Computed values

Compound & Symmetry & Theory & Width of the hyperbolic energy window [eV] & Chroma C* & L* & a* (+ red, − green) & b* color value (+ yellow, − blue) & Smallest principal value of ħω_p [eV] \\
\hline
AlCuMg & Imma, no. 74 & r2SCAN meta-GGA & 0.00 & 0.00 & 88 & 0.00 & 0.00 & 5.45 \\
ZrSi2 & Cmcm, no. 63 & r²SCAN+rVV10 & 0.00 & 2 & 78 & -1 & 1 & 2.65 \\